First-principles data

formula	space group	case	functional	remark	result
cobalt ruthenium nickel silicide (Co3RuNi4Si4)	P-1	-2% isotropic strain within the (100) plane	LDA	-	DOS within ~0.4 eV of E_F 0.763 states/eV per atom
TiCo6Al5	Cmmm	-	HSE06	-	DOS within ~0.4 eV of E_F 0.391 states/eV per atom
La2MnO4	I4/mmm	-	LDA	-	DOS within ~0.4 eV of E_F 0.280 states/eV per atom; spin polarization ratio near the Fermi energy -50.84 %; largest local spin magnetic moment μ_spin 3.546 μB
TiSn2NbS8	P3m1	-	WC	-	DOS within ~0.4 eV of E_F 0.267 states/eV per atom
zirconium tantalum carbide (ZrTa6C7)	C2/m	+3% isotropic strain within the (001) plane	PBEsol	-	DOS within ~0.4 eV of E_F 0.314 states/eV per atom; strain energy 38.62 meV per atom; mean in-plane normal stress in the tension-positive convention 17.68 GPa
PtSiGe	Imma	-	PBEsol	-	DOS within ~0.4 eV of E_F 0.341 states/eV per atom; relative energy vs. P4/nmm ordering 13.66 meV per atom
titanium molybdenum tin sulfide (TiMo2SnS8)	P2/m	at 4 GPa	r²SCAN-L	-	DOS within ~0.4 eV of E_F 0.348 states/eV per atom
GdSn3 intermetallic	P4/mmm	-	PBEsol+U+SOC	-	DOS within ~0.4 eV of E_F 0.477 states/eV per atom; largest local spin magnetic moment μ_spin 6.905 μB; maximum absolute m_orb over all atomic sites 0.005 μB
vanadium cobalt germanide (VCoGe)	P4/nmm	-	PBEsol	-	DOS within ~0.4 eV of E_F 0.643 states/eV per atom; relative energy vs. F-43m ordering 354.3 meV per atom
V3Se4Te2	P3m1	FM state	GAM	-	DOS within ~0.4 eV of E_F 0.559 states/eV per atom; spin polarization ratio near the Fermi energy -21.59 %; largest local spin magnetic moment μ_spin 1.187 μB
C6H8N8Se8	C2/m	at 3 GPa	rVV10	-	DOS within ~0.4 eV of E_F 0.160 states/eV per atom
YLu2Sc3Pd6 intermetallic	Immm	-	HSE06	-	DOS within ~0.4 eV of E_F 0.501 states/eV per atom
Cu5Co7	P3m1	-	r2SCAN	-	DOS within ~0.4 eV of E_F 0.656 states/eV per atom; spin polarization ratio near the Fermi energy -57.98 %; largest local spin magnetic moment μ_spin 1.915 μB
TiNiCo6 intermetallic	P4/mmm	P4/mmm ordering, 33% unlike pairs	WC	-	DOS within ~0.4 eV of E_F 1.089 states/eV per atom; spin polarization ratio near the Fermi energy -64.37 %; largest local spin magnetic moment μ_spin 1.655 μB
Y3ZnGa2 intermetallic	I4/mmm	I4/mmm ordering, 67% unlike pairs	MS-B86bl	-	DOS within ~0.4 eV of E_F 0.557 states/eV per atom
tantalum vanadium oxide (TaV5O12)	C2/m	-	PBEsol	-	DOS within ~0.4 eV of E_F 0.491 states/eV per atom; spin polarization ratio near the Fermi energy 78.08 %; largest local spin magnetic moment μ_spin 1.226 μB
AlB2-type TaB2	P6/mmm	-	HSE06	-	DOS within ~0.4 eV of E_F 0.284 states/eV per atom
ScPtCo2 intermetallic	P4/mmm	up-down-up-down spin configuration	TM	-	DOS within ~0.4 eV of E_F 0.750 states/eV per atom; largest local spin magnetic moment μ_spin 1.371 μB; energy referenced to the solution from a parallel initial spin alignment -9.916 meV per Co atom
scandium platinum phosphide (Sc2Pt8P)	P4/mmm	-	PBEsol	-	DOS within ~0.4 eV of E_F 0.384 states/eV per atom
molybdenum tungsten telluride (MoW3Te8)	P-1	-	HSE06+D3(BJ)	-	DOS within ~0.4 eV of E_F 0.156 states/eV per atom
Ti2Zr2Si3GeTe4	Cc	-	r2SCAN	-	DOS within ~0.4 eV of E_F 0.222 states/eV per atom
AgAlSe2	Amm2	-	r²SCAN+D3(BJ)	-	DOS within ~0.4 eV of E_F 0.133 states/eV per atom
CrCoPt6 intermetallic	P4mm	-	HSEsol	-	DOS within ~0.4 eV of E_F 0.624 states/eV per atom; largest local spin magnetic moment μ_spin 3.481 μB
AlFe3SiGe	P4/nmm	-	r2SCAN	-	DOS within ~0.4 eV of E_F 0.592 states/eV per atom; relative energy vs. P4/mmm ordering -1.220 meV per atom
MoPt2Cd intermetallic	P4/mmm	-	HISS	-	DOS within ~0.4 eV of E_F 0.405 states/eV per atom
Ag2SbAsSe4	Imma	-	N12	-	DOS within ~0.4 eV of E_F 0.163 states/eV per atom
Sr3Ca3Sn10	C2	-	HSE12s	-	DOS within ~0.4 eV of E_F 0.345 states/eV per atom
Fe8Co4SiGe3	P-43m	-	HISS	doubtful: the cell isn't fully relaxed	DOS within ~0.4 eV of E_F 0.446 states/eV per atom; spin polarization ratio near the Fermi energy -55.45 %; largest local spin magnetic moment μ_spin 3.191 μB
AgSb2Br12	P-1	-1.2% isotropic strain within the (001) plane	rVV10	-	DOS within ~0.4 eV of E_F 0.674 states/eV per atom; strain energy 0.759 meV per atom; mean in-plane normal stress in the tension-positive convention -0.280 GPa
MnFeCo4Ga2 intermetallic	R3m	R3m ordering, 75% unlike pairs	PBEsol	-	DOS within ~0.4 eV of E_F 0.568 states/eV per atom; spin polarization ratio near the Fermi energy 28.24 %; largest local spin magnetic moment μ_spin 2.787 μB; energy per atom referenced to the R-3m-ordered phase with 100% unlike pairs 24.45 meV per atom
Y8P4TeSe3	Imm2	at 2 GPa	AM05	-	DOS within ~0.4 eV of E_F 0.358 states/eV per atom
L12 Pd3Cr	-	-	PBEsol	-	DOS within ~0.4 eV of E_F 1.153 states/eV per atom; largest local spin magnetic moment μ_spin 3.018 μB